Task: estimate the DFT (r2SCAN) result for GdAg7NbV7O8F32 in P1.
Answer: formation energy -2.6 eV/atom

Task: estimate the DFT (r2SCAN) result for Hf4AsN4Te in P2/c, #13.
Answer: formation energy -1.6 eV/atom

Task: estimate the DFT (r2SCAN) result for Pd2AlTe in P4/nmm.
Answer: formation energy -0.6 eV/atom

Q: What does DFT (r2SCAN) give for SmAlO3 in R-3c?
A: The formation energy is -3.6 eV/atom.
Experiment gives SmAlO3 (perovskite, Pnma) a formation enthalpy of -1790 kJ/mol (298 K).